| formula | space group | theory | calculated smallest valence-to-conduction band separation at the same k-point [eV] |
|---|---|---|---|
| NbCeO4Cl | C2/m, monoclinic | r2SCAN meta-GGA | 1.66 |